Calculated properties

the aqueous cleavage of the Ge-Ge bond of GeH2-Ge on an edge of a ten-atom cage cut from germanium and capped with H, as on a (100) face (a cluster model of germanium) by F⁻, 3 further explicit waters, etchant at 1 mol/L, direct path with no adduct / r2SCAN-D4/SMD//B3LYP-D4 (remark: this method missed its lab check) / G_rel of the reactant complex (RC) at 25 °C, with the infinitely separated reactants set to zero 29.8 kJ mol⁻¹ / Gibbs energy of the first intermediate relative to the separated reactants, with the bond broken and a new group on the center, 25 °C 128.5 kJ mol⁻¹ / Gibbs free energy of the second intermediate (bond cleaved, new group on the central atom) relative to the separated reactants at 25 °C 132.0 kJ mol⁻¹ / Gibbs free energy of TS3 (Ge-F bond cleavage and H transfer) relative to the separated reactants at 25 °C 142.2 kJ mol⁻¹ / G_rel of the product complex (25 °C, reference: infinitely separated reactants) 86.5 kJ mol⁻¹
OH⁻-mediated Si–O bond scission in the SiO2 model cluster Si(OSiH3)F2-OSiH3 in water, microsolvated by 4 extra waters, 1 mol/L etchant, associative route / LC-ωPBE-D3(BJ)/SMD//B3LYP-D4 (remark: this method missed its lab check) / G_rel of the reactant complex (RC) at 25 °C, with the infinitely separated reactants set to zero 34.5 kJ mol⁻¹ / ΔG‡(TS1) vs. separated reactants (Si–O formation + H transfer, 25 °C) 37.8 kJ mol⁻¹ / relative Gibbs energy of the intermediate adduct (25 °C, separated reactants taken as zero) -47.2 kJ mol⁻¹ / ΔG_TS2 relative to the free reactants (Si-O breaking, T = 25 °C) 20.0 kJ mol⁻¹ / G_rel of the product complex (25 °C, reference: infinitely separated reactants) -38.0 kJ mol⁻¹
Si-Si bond cleavage in SiH(OH)2-SiH3 (a cluster model of silicon) by NH2O⁻ in aqueous solution, microsolvated by 3 extra waters, 1 mol/L etchant, associative route / ωB97M-V/SMD//B3LYP-D4 (remark: this method missed its lab check) / G_rel of the reactant complex (RC) at 25 °C, with the infinitely separated reactants set to zero -26.5 kJ mol⁻¹ / Gibbs energy of activation Δ‡G for TS1 measured from the isolated reactants (formation of the Si-O bond, 25 °C) 5.5 kJ mol⁻¹ / Gibbs free energy of the first intermediate (adduct) relative to the separated reactants at 25 °C -8.9 kJ mol⁻¹ / ΔG‡ of TS2 (Si–Si scission, 25 °C) measured from the separated reactants 2.0 kJ mol⁻¹ / Gibbs free energy of the second intermediate (bond cleaved, new group on the central atom) relative to the separated reactants at 25 °C -20.9 kJ mol⁻¹ / free energy of the third activated complex (H transfer) relative to the sum of the individual reactant free energies at 25 °C -20.0 kJ mol⁻¹
solution-phase oxidation of the Ge-Ge linkage of GeH(OH)2-GeH3 (a molecular cluster representing germanium) by H2O2 together with HCl in water, 1 mol dm⁻³ preassociated etchant, 3 further water molecules treated explicitly, oxidation in more than one elementary step / ωB97M-V/C-PCM//B3LYP-D4 (remark: this method missed its lab check) / G_rel of the reactant complex (RC) at 25 °C, with the infinitely separated reactants set to zero 8.2 kJ mol⁻¹ / relative Gibbs free energy of TS1 (Ge-O bond forming and 2 H transfers, 25 °C, separated reactants set to zero) 53.9 kJ mol⁻¹ / relative Gibbs energy of the intermediate adduct (25 °C, separated reactants taken as zero) 30.7 kJ mol⁻¹ / G_rel of the product complex (25 °C, reference: infinitely separated reactants) -369.8 kJ mol⁻¹
aqueous cleavage of the Si-N bond of Si(OSi(OH)3)(OH)2-NHSiH3 (a cluster model of nitride with silica on it) by OH⁻ with N(CH3)4⁺, associative reaction path, 1 M etchant as a preformed complex, 3 added explicit waters / PBE0-D3(BJ)/SMD//B3LYP-D4 (remark: this method missed its lab check) / G_rel of the reactant complex (RC) at 25 °C, with the infinitely separated reactants set to zero -38.9 kJ mol⁻¹ / ΔG‡(TS1) vs. separated reactants (Si–O formation + H transfer, 25 °C) 11.1 kJ mol⁻¹ / Gibbs free energy of the first intermediate (adduct) relative to the separated reactants at 25 °C -5.3 kJ mol⁻¹ / relative Gibbs energy of TS2 (hydrogen transfer, 25 °C, separated reactants as zero) 12.3 kJ mol⁻¹ / G_rel of intermediate 2 (adduct, 25 °C, reference: reactants at infinite separation) -4.4 kJ mol⁻¹ / G_rel of the product complex (25 °C, reference: infinitely separated reactants) -63.6 kJ mol⁻¹
the aqueous cleavage of the Si-C bond of SiF3-CH2CH2SiH3 (a cluster model of SiC or SiCO) by HF2⁻, 3 further explicit waters, etchant at 1 mol/L, associative path / ωB97M-V/C-PCM//B3LYP-D4 (remark: this method missed its lab check) / G_rel of the reactant complex (RC) at 25 °C, with the infinitely separated reactants set to zero 35.2 kJ mol⁻¹ / Gibbs energy of activation Δ‡G for TS1 measured from the isolated reactants (formation of the Si-F bond, 25 °C) 35.2 kJ mol⁻¹ / Gibbs free energy of the first intermediate (adduct) relative to the separated reactants at 25 °C 5.5 kJ mol⁻¹ / ΔG‡ of TS2 (Si–F bond making with H transfer, 25 °C) measured from the separated reactants 37.9 kJ mol⁻¹ / G_rel of intermediate 2 (adduct, 25 °C, reference: reactants at infinite separation) 36.5 kJ mol⁻¹ / ΔG_TS3 (relative to separated reactants, Si-C breaking, H transfer, T = 25 °C) 111.9 kJ mol⁻¹
Si–N bond cleavage in Si(CH3)(NH2)2-NHSiH3 (SiCN cluster model) by HF2⁻ and NH4⁺ in aqueous solution, associative reaction path, 1 M etchant as a preformed complex, 3 added explicit waters / ωB97M-V/C-PCM//B3LYP-D4 (remark: this method missed its lab check) / G_rel of the reactant complex (RC) at 25 °C, with the infinitely separated reactants set to zero 26.2 kJ mol⁻¹ / Gibbs energy of activation Δ‡G for TS1 measured from the isolated reactants (formation of the Si-F bond, 25 °C) 38.7 kJ mol⁻¹ / Gibbs free energy of the first intermediate (adduct) relative to the separated reactants at 25 °C -20.3 kJ mol⁻¹ / relative Gibbs energy of TS2 (hydrogen transfer, 25 °C, separated reactants as zero) -2.5 kJ mol⁻¹ / G_rel of intermediate 2 (adduct, 25 °C, reference: reactants at infinite separation) -20.0 kJ mol⁻¹ / ΔG(isolated reactants → TS3) at 25 °C with the Si-F bond forming in TS3 16.3 kJ mol⁻¹
aqueous Si(OH)3-OSi(OSiH3)3 + HF + H3O⁺ reaction (Si–O cleavage, SiO2 cluster model), associative reaction path, 1 M etchant as a preformed complex, 3 added explicit waters / ωB97M-V/SMD//B3LYP-D4 (remark: this method missed its lab check) / G_rel of the reactant complex (RC) at 25 °C, with the infinitely separated reactants set to zero 30.6 kJ mol⁻¹ / ΔG‡(TS1) vs. separated reactants (Si–F formation + H transfer, 25 °C) 62.3 kJ mol⁻¹ / Gibbs free energy of the first intermediate (adduct) relative to the separated reactants at 25 °C 34.3 kJ mol⁻¹ / G_rel of intermediate 2 (adduct, 25 °C, reference: reactants at infinite separation) 33.4 kJ mol⁻¹ / Gibbs energy ΔG of the Si–O bond-breaking transition state TS3 at 25 °C referenced to infinitely separated reactants 36.3 kJ mol⁻¹ / G_rel of the product complex (25 °C, reference: infinitely separated reactants) 30.0 kJ mol⁻¹
Si-O hydrolysis of Si(OH)3-OAl(OH)2(H2O) (Al silicate cluster) aided by H3PO4(aq), microsolvated by 3 extra waters, 1 mol/L etchant, associative route / ωB97M-V/SMD//B3LYP-D4 (remark: this method missed its lab check; includes the metal's uptake of water; the metal may hold too few waters; forms with a further bridge, which can be much lower, were left out) / G_rel of the reactant complex (RC) at 25 °C, with the infinitely separated reactants set to zero -29.3 kJ mol⁻¹ / ΔG‡(TS1) vs. separated reactants (Si–O formation + H transfer, 25 °C) 36.5 kJ mol⁻¹ / Gibbs free energy of the first intermediate (adduct) relative to the separated reactants at 25 °C 30.5 kJ mol⁻¹ / relative Gibbs energy of TS2 (hydrogen transfer, 25 °C, separated reactants as zero) 54.7 kJ mol⁻¹ / G_rel of intermediate 2 (adduct, 25 °C, reference: reactants at infinite separation) 19.7 kJ mol⁻¹ / Gibbs energy ΔG of the Si–O bond-breaking transition state TS3 at 25 °C referenced to infinitely separated reactants 28.2 kJ mol⁻¹
wet-etch step in which HF in water breaks the Ti-O bond of the TiO2 cluster model Ti(OH)3-OTi(OH)3, microsolvated by 2 extra waters, 1 mol/L etchant, metal binds the entering ligand first / r2SCAN-D4/SMD//B3LYP-D4 (remark: this method missed its lab check; includes the metal's uptake of water; the metal may hold too few waters; forms with a further bridge, which can be much lower, were left out) / G_rel of the reactant complex (RC) at 25 °C, with the infinitely separated reactants set to zero -4.8 kJ mol⁻¹ / Gibbs energy of activation Δ‡G for TS1 measured from the isolated reactants (formation of the Ti-F bond, 25 °C) 10.5 kJ mol⁻¹ / G(intermediate) − G(separated reactants) at 25 °C (bond intact, new non-aqua ligand on the metal) -37.5 kJ mol⁻¹ / ΔG_TS2 relative to the free reactants (Ti-O breaking, T = 25 °C) 19.7 kJ mol⁻¹ / G_rel of the product complex (25 °C, reference: infinitely separated reactants) -2.1 kJ mol⁻¹
the aqueous cleavage of the Ti-O bond of Ti(OH)2F-OTi(OH)3 (a cluster model of TiO2) by acid hydrolysis with H3O⁺, 3 further explicit waters, etchant at 1 mol/L, hydrolysis / LC-ωPBE-D3(BJ)/SMD//B3LYP-D4 (remark: this method missed its lab check; includes the metal's uptake of water; the metal may hold too few waters; forms with a further bridge, which can be much lower, were left out) / G_rel of the reactant complex (RC) at 25 °C, with the infinitely separated reactants set to zero -17.4 kJ mol⁻¹ / Gibbs free energy of activation for Ti–O bond cleavage at 25 °C relative to the separated reactants 22.7 kJ mol⁻¹ / G_rel of the product complex (25 °C, reference: infinitely separated reactants) 9.9 kJ mol⁻¹
Ge-Ge bond cleavage in GeH(GeH3)2-GeH3 (a cluster model of germanium) by NH2O⁻ in aqueous solution, direct mechanism with no adduct intermediate, 3 additional explicit waters, etchant concentration 1 mol/L / LC-ωPBE-D3(BJ)/SMD//B3LYP-D4 (remark: this method missed its lab check) / G_rel of the reactant complex (RC) at 25 °C, with the infinitely separated reactants set to zero 23.8 kJ mol⁻¹ / Gibbs free energy change from the separated reactants to the bond-cleaved intermediate bearing a new group on the central atom at 25 °C 98.8 kJ mol⁻¹ / relative Gibbs energy of TS2 (hydrogen transfer, 25 °C, separated reactants as zero) 136.5 kJ mol⁻¹ / G_rel of the product complex (25 °C, reference: infinitely separated reactants) 53.4 kJ mol⁻¹
Sn-O scission by HF(aq) in Sn(CH3)2(OH)-OSn(OH)2CH3 (Sn-oxo resist cluster model), microsolvated by 3 extra waters, 1 mol/L etchant, metal binds the entering ligand first / ωB97M-V/C-PCM//B3LYP-D4 (remark: this method missed its lab check; includes the metal's uptake of water; the metal may hold too few waters; forms with a further bridge, which can be much lower, were left out) / G_rel of the reactant complex (RC) at 25 °C, with the infinitely separated reactants set to zero -24.0 kJ mol⁻¹ / relative Gibbs free energy of TS1 (Sn-F bond forming and 3 H transfers, 25 °C, separated reactants set to zero) -6.3 kJ mol⁻¹ / G(first intermediate) − G(separated reactants) at 25 °C (intermediate with the bond intact and a new non-water group on the metal) -46.1 kJ mol⁻¹ / Gibbs free energy change from the isolated reactants to the second transition state (involving 2 H transfers) at 25 °C -12.3 kJ mol⁻¹ / relative free energy of the bond-intact second intermediate bearing a new non-aqua ligand on the metal (25 °C, sum of isolated reactants set to zero) -43.4 kJ mol⁻¹ / G_rel of the product complex (25 °C, reference: infinitely separated reactants) -33.7 kJ mol⁻¹
aqueous cleavage of the Si-C bond of SiF3-CH2SiH3 (a cluster model of SiC or SiCO) by OH⁻ with N(CH3)4⁺, associative reaction path, 1 M etchant as a preformed complex, 3 added explicit waters / LC-ωPBE-D3(BJ)/SMD//B3LYP-D4 (remark: this method missed its lab check) / G_rel of the reactant complex (RC) at 25 °C, with the infinitely separated reactants set to zero 24.0 kJ mol⁻¹ / relative Gibbs energy of the intermediate adduct (25 °C, separated reactants taken as zero) -59.0 kJ mol⁻¹ / ΔG‡_TS2 vs. infinitely separated reactants, Si-O formation, Si-C scission and H transfer, 25 °C 82.9 kJ mol⁻¹ / G_rel of the product complex (25 °C, reference: infinitely separated reactants) -144.1 kJ mol⁻¹
aqueous-phase Si-N cleavage by HF + HCl in Si(NHSiH3)(NH2)2-NHSiH3 (SiN cluster model), associative reaction path, 1 M etchant as a preformed complex, 3 added explicit waters / PBE0-D3(BJ)/SMD//B3LYP-D4 (remark: this method missed its lab check) / G_rel of the reactant complex (RC) at 25 °C, with the infinitely separated reactants set to zero -39.4 kJ mol⁻¹ / Gibbs energy of activation Δ‡G for TS1 measured from the isolated reactants (formation of the Si-F bond, 25 °C) -12.1 kJ mol⁻¹ / Gibbs free energy of the first intermediate (adduct) relative to the separated reactants at 25 °C -104.7 kJ mol⁻¹ / Gibbs free energy of TS2 (Si–O bond formation) relative to the separated reactants at 25 °C -54.5 kJ mol⁻¹ / G_rel of intermediate 2 (adduct, 25 °C, reference: reactants at infinite separation) -63.2 kJ mol⁻¹ / Gibbs free energy of TS3 (2 H transfers) relative to the separated reactants at 25 °C -60.0 kJ mol⁻¹
the aqueous cleavage of the Si-O bond of SiF3-OZr(OH)3 (a cluster model of a silicate of Zr) by water, 3 further explicit waters, in pure water, associative path / PBE0-D3(BJ)/SMD//B3LYP-D4 (remark: this method missed its lab check; includes the metal's uptake of water; the metal may hold too few waters; forms with a further bridge, which can be much lower, were left out) / G_rel of the reactant complex (RC) at 25 °C, with the infinitely separated reactants set to zero -27.8 kJ mol⁻¹ / ΔG‡(TS1) vs. separated reactants (Si–O formation + H transfer, 25 °C) -5.0 kJ mol⁻¹ / Gibbs free energy of the first intermediate (adduct) relative to the separated reactants at 25 °C -34.0 kJ mol⁻¹ / Gibbs free energy change from the isolated reactants to the second transition state (involving 2 H transfers) at 25 °C 9.4 kJ mol⁻¹ / G_rel of intermediate 2 (adduct, 25 °C, reference: reactants at infinite separation) -19.5 kJ mol⁻¹ / ΔG(isolated reactants → TS3) at 25 °C with the Si-O bond forming in TS3 9.5 kJ mol⁻¹
the aqueous cleavage of the Ga-P bond of Ga(OH)2(H2O)-PH2 (a cluster model of GaP) by H3PO4, 1 further explicit water, etchant at 1 mol/L, a path on which the metal first binds the new group / PBE0-D3(BJ)/SMD//B3LYP-D4 (remark: this method missed its lab check; includes the metal's uptake of water; the metal may hold too few waters) / G_rel of the reactant complex (RC) at 25 °C, with the infinitely separated reactants set to zero -41.5 kJ mol⁻¹ / Gibbs energy of activation Δ‡G for TS1 measured from the isolated reactants (formation of the Ga-O bond, 25 °C) 0.0 kJ mol⁻¹ / G(first intermediate) − G(separated reactants) at 25 °C (intermediate with the bond intact and a new non-water group on the metal) -48.2 kJ mol⁻¹ / Gibbs free energy change from the isolated reactants to the second transition state (involving 2 H transfers) at 25 °C 2.5 kJ mol⁻¹ / relative free energy of the bond-intact second intermediate bearing a new non-aqua ligand on the metal (25 °C, sum of isolated reactants set to zero) -32.9 kJ mol⁻¹ / G_rel of the product complex (25 °C, reference: infinitely separated reactants) -39.5 kJ mol⁻¹
the aqueous cleavage of the Ge-O bond of Ge(OH)3-OSiH3 (a cluster model of SiGe's oxide) by HF2⁻, 2 further explicit waters, etchant at 1 mol/L, associative path / r2SCAN-D4/SMD//B3LYP-D4 (remark: this method missed its lab check) / G_rel of the reactant complex (RC) at 25 °C, with the infinitely separated reactants set to zero -2.2 kJ mol⁻¹ / Gibbs energy of activation Δ‡G for TS1 measured from the isolated reactants (formation of the Ge-F bond, 25 °C) 14.6 kJ mol⁻¹ / relative Gibbs energy of the intermediate adduct (25 °C, separated reactants taken as zero) 1.4 kJ mol⁻¹ / G_rel of transition state 2 (H transfer and Ge–O bond rupture, 25 °C, zero at the isolated reactants) 29.9 kJ mol⁻¹ / G_rel of the product complex (25 °C, reference: infinitely separated reactants) -16.4 kJ mol⁻¹
H2O2/HF(aq) oxidation of Si(OH)3-H (Si-H bond), 1 mol dm⁻³ preassociated etchant, 3 further water molecules treated explicitly, oxidation in more than one elementary step / ωB97M-V/C-PCM//B3LYP-D4 (remark: this method missed its lab check) / G_rel of the reactant complex (RC) at 25 °C, with the infinitely separated reactants set to zero 28.3 kJ mol⁻¹ / ΔG‡(TS1) vs. separated reactants (Si–O formation + H transfer, 25 °C) 65.8 kJ mol⁻¹ / relative Gibbs energy of the intermediate adduct (25 °C, separated reactants taken as zero) 64.8 kJ mol⁻¹ / Gibbs energy at 25 °C of the second activated complex (formation of H–O, scission of Si–H and O–O, transfer of hydrogen) taking the separated reactants as zero 118.8 kJ mol⁻¹ / G_rel of the product complex (25 °C, reference: infinitely separated reactants) -466.4 kJ mol⁻¹
the aqueous cleavage of the Si-Si bond of Si(OH)3-SiH2SiH3 (a cluster model of silicon) by F⁻, 3 further explicit waters, etchant at 1 mol/L, associative path / DLPNO-CCSD(T)/CBS//B3LYP-D4 plus ωB97M-V/SMD solvation (remark: this method missed its lab check) / G_rel of the reactant complex (RC) at 25 °C, with the infinitely separated reactants set to zero 15.9 kJ mol⁻¹ / Gibbs energy of activation Δ‡G for TS1 measured from the isolated reactants (formation of the Si-F bond, 25 °C) 47.8 kJ mol⁻¹ / Gibbs free energy of the first intermediate (adduct) relative to the separated reactants at 25 °C 24.0 kJ mol⁻¹ / ΔG‡ of TS2 (Si–Si scission, 25 °C) measured from the separated reactants 43.6 kJ mol⁻¹ / Gibbs free energy of the second intermediate (bond cleaved, new group on the central atom) relative to the separated reactants at 25 °C 14.5 kJ mol⁻¹ / free energy of the third activated complex (H transfer) relative to the sum of the individual reactant free energies at 25 °C 23.9 kJ mol⁻¹
the aqueous cleavage of the Ge-O bond of GeF3-OSi(OH)3 (a cluster model of a silicate of Ge) by water, 3 further explicit waters, in pure water, associative path / r2SCAN-D4/SMD//B3LYP-D4 (remark: this method missed its lab check) / G_rel of the reactant complex (RC) at 25 °C, with the infinitely separated reactants set to zero -1.7 kJ mol⁻¹ / Gibbs energy of activation Δ‡G for TS1 measured from the isolated reactants (formation of the Ge-O bond, 25 °C) 3.8 kJ mol⁻¹ / Gibbs free energy of the first intermediate (adduct) relative to the separated reactants at 25 °C -38.4 kJ mol⁻¹ / Gibbs free energy of TS2 (Ge–O bond formation) relative to the separated reactants at 25 °C -27.5 kJ mol⁻¹ / G_rel of intermediate 2 (adduct, 25 °C, reference: reactants at infinite separation) -68.2 kJ mol⁻¹ / Gibbs free energy of TS3 (2 H transfers) relative to the separated reactants at 25 °C -43.2 kJ mol⁻¹
the aqueous cleavage of the Si-N bond of Si(SiH3)3-NHSiH3 (a cluster model of silicon-rich nitride) by H3PO4, 3 further explicit waters, etchant at 1 mol/L, direct path with no adduct / r2SCAN-D4/SMD//B3LYP-D4 (remark: this method missed its lab check) / G_rel of the reactant complex (RC) at 25 °C, with the infinitely separated reactants set to zero 24.9 kJ mol⁻¹ / G_rel of the product complex (25 °C, reference: infinitely separated reactants) -29.1 kJ mol⁻¹
aqueous cleavage of the Si-Ge bond of SiH-Ge at a corner of a ten-atom cage cut from silicon and capped with H, as on a (111) face, with Si elsewhere (a cluster model of SiGe) by F⁻, microsolvated by 3 extra waters, 1 mol/L etchant, associative route / ωB97M-V/C-PCM//B3LYP-D4 (remark: this method missed its lab check) / G_rel of the reactant complex (RC) at 25 °C, with the infinitely separated reactants set to zero 43.2 kJ mol⁻¹ / Gibbs energy of activation Δ‡G for TS1 measured from the isolated reactants (formation of the Si-F bond, 25 °C) 50.4 kJ mol⁻¹ / Gibbs free energy of the first intermediate (adduct) relative to the separated reactants at 25 °C 38.8 kJ mol⁻¹ / Gibbs free energy of the second intermediate (bond cleaved, new group on the central atom) relative to the separated reactants at 25 °C 60.6 kJ mol⁻¹ / ΔG(INT3) vs. separated reactants (bond broken, new group on the center, 25 °C) 66.5 kJ mol⁻¹ / G_rel of the 4th TS (H transfer, 25 °C, zero at separated reactants) 86.8 kJ mol⁻¹
OH⁻-mediated Si–O bond scission in the SiO2 model cluster Si(OH)F2-OSiH3 in water, microsolvated by 4 extra waters, 1 mol/L etchant, associative route / LC-ωPBE-D3(BJ)/SMD//B3LYP-D4 (remark: this method missed its lab check) / G_rel of the reactant complex (RC) at 25 °C, with the infinitely separated reactants set to zero -37.6 kJ mol⁻¹ / ΔG‡(TS1) vs. separated reactants (Si–O formation + H transfer, 25 °C) 15.3 kJ mol⁻¹ / Gibbs free energy of the first intermediate (adduct) relative to the separated reactants at 25 °C 13.6 kJ mol⁻¹ / G_rel of intermediate 2 (adduct, 25 °C, reference: reactants at infinite separation) -54.4 kJ mol⁻¹ / Gibbs energy ΔG of the Si–O bond-breaking transition state TS3 at 25 °C referenced to infinitely separated reactants 12.9 kJ mol⁻¹ / G_rel of the product complex (25 °C, reference: infinitely separated reactants) -27.8 kJ mol⁻¹